DFT results

formula & symmetry & system & theory & remark & result & measured \\
\hline
orthorhombic VF4 (vanadium tetrafluoride) & Cmce & - & r²SCAN+U+rVV10 fit to orders & - & spin-wave bandwidth (total-energy mapping method) 33 meV; Curie–Weiss temperature ΘCW from exchange parameters fitted to magnetic orderings -67 K; magnon speed from a fit to the energies of magnetic configurations 13.5 km s⁻¹ & - \\
cubic ZnNaP & F-43m & - & DFT-HSE06 & - & E_f -0.33 eV atom⁻¹ & - \\
NaCeSi2N4 & I-4 & - & DFT-PBE & - & ρ 4.60 g cm⁻³; energy above the convex hull of competing phases 75 meV per atom; cohesive energy (E_coh) 5.50 eV atom⁻¹ & - \\
orthorhombic Zr2O3 (zirconium sesquioxide) & Pnma & no spin & DFT-PBE & - & E_f -3.02 eV atom⁻¹ & - \\
monoclinic BiNaO2 & Cc & - & HSE06+D3 & - & calculated minimum direct energy gap 2.27 eV; calculated electronic band gap Eg with SOC included 1.99 eV; ρ 7.48 g cm⁻³; energy above the convex hull of competing phases 36 meV per atom & - \\
orthorhombic CoIBr & I212121 & - & r²SCAN+U+rVV10 & - & ρ 4.49 g cm⁻³; energy above the convex hull of competing phases 31 meV per atom & - \\
orthorhombic SnV2TiH2 & Ama2 & - & DFT-r2SCAN & - & E_f -0.31 eV atom⁻¹ & - \\
double perovskite lanthanum cobalt manganite & P21/c & - & r²SCAN+U & - & energy above the convex hull of competing phases 6 meV per atom & - \\
triclinic U2LuO6 & P-1 & - & DFT-r2SCAN & - & ρ 10.79 g cm⁻³; cohesive energy (E_coh) 7.32 eV atom⁻¹; D(EF) 0.19 per eV per atom & - \\
lithium tungsten oxide-IV & C2/c & - & DFT-HSE06 & - & calculated minimum direct energy gap 5.38 eV; calculated electronic band gap Eg with SOC included 5.25 eV; ρ 5.99 g cm⁻³; energy above the convex hull of competing phases 33 meV per atom & Li2WO4 (R-3): optical gap 3.5 eV (indirect-transition Tauc fit, Kubelka-Munk Tauc plot) \\
cubic Mn3Si (trimanganese silicide) & Pm-3m & - & DFT-r2SCAN & - & energy of the FM state above the lowest magnetic order (collinear or noncollinear) 208 meV per magnetic atom & - \\
triclinic CrNaB2O5 & P-1 & - & r²SCAN+U & - & maximum magnetic moment on an individual atom 2.35 μB; net magnetization 0.00 T; energy of the lowest non-ferromagnetic order relative to the ferromagnetic state -3 meV per magnetic atom & - \\
U3Ni4Ge4 & Immm & - & DFT-r2SCAN & - & maximum magnetic moment on an individual atom 2.30 μB; net magnetization 0.00 T; spin polarization ratio at the Fermi energy (absolute value) 0.0 %; energy of the lowest non-ferromagnetic order relative to the ferromagnetic state -20 meV per magnetic atom & - \\
triclinic Rb4O15 & P1 & - & DFT-r2SCAN & the magnetic order is undecided & maximum magnetic moment on an individual atom 0.28 μB; net magnetization 0.14 T; energy of the lowest non-ferromagnetic order relative to the ferromagnetic state 0.0 meV per magnetic atom & - \\
tetragonal LiNaCl2 & P41212 & - & DFT-r2SCAN & - & E_f -2.06 eV atom⁻¹ & - \\
Al(OH)F2·H2O & Cm & - & r²SCAN+rVV10 & - & ρ 2.54 g cm⁻³; energy above the convex hull of competing phases 18 meV per atom; cohesive energy (E_coh) 4.53 eV atom⁻¹ & - \\